Computed values

fragmentation of adsorbed COOH into CO and OH adspecies on Si-terminated Mo₃Si(110)
functional: harmonic transition-state theory on rev-vdW-DF2
remark: this method missed its lab check on barriers; the saddle is mainly another motion than the bond's breaking
log₁₀ of the forward rate constant kf (s⁻¹) at 200 °C: 7.4
log₁₀ of the forward rate constant kf (s⁻¹) at 300 °C: 8.5
log₁₀ of the forward rate constant kf (s⁻¹) at 400 °C: 9.2
log10 of the reverse reaction rate per site in s⁻¹ at unit coverages and 300 °C: -3.3

CHCHC* dissociation to CHC* + CH* over the Ru/Si-terminated CsCl-type RuSi(110) slab
functional: RPBE//rev-vdW-DF2
remark: not checked against measurements
reaction energy at infinite separation of the adsorbed species: 1.08 eV

clean copper (111) surface, reaction [C5H9O2]* + HfCl4 → Cl* + [C5H9O2]HfCl3* at a full inhibitor layer of pivalic acid (bound by tBuCOOH → C5H9O2* + ½ H2; 3.4 per nm²), 1.48 nm² cell, gas at 10 Pa
functional: transition-state theory on optB88-vdW//r2SCAN+rVV10
remark: not checked against measurements; a chelated product may be lower; a product has no bond to the surface, and might desorb; from a constrained structure, not a true saddle; the product can fall back, so it assumes a further step that takes 1 s; the top may be a constrained point on the way into the layer; with estimated vibrations
log10 of the site-normalised net rate (s⁻¹) at 150 °C, parallel reactions not considered: -3.6
log10 of the site-normalised net rate (s⁻¹) at 250 °C, parallel reactions not considered: -4.7
log10 of the site-normalised net rate (s⁻¹) at 350 °C, parallel reactions not considered: -5.8

the gas-phase reaction LaCp3(PH3) → LaCp3 + PH3
functional: PBE0-D3(BJ)
d(La-P) to the leaving ligand in the reactant: 3.077 Å
cumulative Wiberg-Mayer bond order of the leaving ligand to the remaining fragment: 0.41
relaxed force constant of the bond that breaks: 40 N/m
q_Bader(leaving ligand) in the reactant: 0.04 e
De (frozen fragment geometries): 61 kJ/mol

periodic (111) heterostructure of alternating SrTiO₃ and SrHfO₃ perovskite layers, 3 and 1 cation planes in turn, stress-free
functional: GGA-PBEsol
remark: not checked against measurements
energy measured from the phase-separated perovskites 0.75 SrTiO₃ + 0.25 SrHfO₃: 56.2 meV per formula unit

the gas-phase dissociative ionization e⁻ + AlOCl2 → AlOCl⁺ + Cl + 2 e⁻
functional: ωB97M-V//ωB97X-D3(BJ)
remark: not checked against measurements
thermochemical threshold at 0 K: 13.16 eV

hexagonal Co [P6₃/mmc, hexagonal], isolated [21̄1̄0] nanowire with a diameter of 1.27 nm, made, 30 atoms per repeat
functional: RPBE on rescaled PBEsol geometries
remark: this method missed its lab check on elements' work functions
Φ: 4.41 eV

a-Al₂O₃ (7.2 OH/nm²), reaction [C2H5O]* + MoCl5 → Cl* + [C2H5O]MoCl4 at a full inhibitor layer of ethanol (bound by EtOH + OH* → C2H5O* + H2O; 5.4 per nm²), 1.11 nm² cell, gas at 10 Pa
functional: transition-state theory on r2SCAN+rVV10
remark: not checked against measurements; from a constrained structure, not a true saddle; one patch of a glass that a learned potential made; the slab has a lower form; with estimated vibrations
Arrhenius activation energy at 400 °C, relative to the adsorbed state: 0.50 eV
log10(A / s⁻¹) for the reaction from the adsorbed state at 400 °C: 13.2
log10 of the rate constant from the adsorbed state in s⁻¹ at 400 °C: 9.5
log10 γ (γ = reaction probability per collision) at 400 °C: -3.0